{"compound": "TiMoS4", "space_group": "P-6m2", "system": "neutral Ti interstitial, 24-atom cell, from the pure elements", "method": "PBE+D3(BJ)", "ΔEf [eV]": -2.4}
{"compound": "K₂ClBr(11-20) surface", "space_group": "R-3m, rhombohedral", "system": "4.4 Å thick film", "method": "LDA", "electron affinity [eV]": 1.8}